Calculated properties

SrIrIn3 (space group No. 11) | r2SCAN | heat of formation -0.45 eV atom⁻¹